Within r2SCAN+rVV10, FrLiMgPo2 [I-4m2] is found to have an effective mass of holes in the a–b plane of 1.8 m0 and a hole effective mass along c of 1.2 m0.